DFT results

We ran r²SCAN on a Zr-for-Ni substitution (Zr(Ni)) in NiSi in Pnma, No. 62 (remark: not checked against measurements) and found that its defect formation energy relative to the lowest-energy Zr site at the Ni-rich limit where a native defect becomes spontaneous is 2.87 eV, its defect formation energy relative to the lowest-energy Zr site at the Si-rich limit where a native defect becomes spontaneous is 0.00 eV and its formation energy above that of the most favorable Zr site, for chemical potentials at the middle of their allowed range is 0.76 eV.